DFT results

Q: What does r2SCAN+rVV10 give for a surface O atom (bonded to H and Si, and to Zr of the adsorbate; 0.1 Å above the adsorbate-free surface's top heavy atom) beside the adsorbed product of the step O-Zr(NMe2)3* + H → O-Zr(NMe2)2(NMeCH2)* + H2 (earlier: Zr(NMe2)4 binds at O-H and loses NMe2 as HNMe2) on α-cristobalite SiO2(101) with 4.9 single silanols per nm² (coverage 0.61 per nm²) (remark: the product may have lower forms)?
A: The d_O-H is 0.97 angstrom, the d_O-Si is 1.65 angstrom and the distance from surface O to the bonded Zr atom of the adsorbate is 2.53 angstrom.